r2SCAN with the RPA's correction run on Hf2CN in R-3m, neutral N vacancy defect (VN) finished: RPA-corrected nitrogen vacancy formation energy = 3.52 eV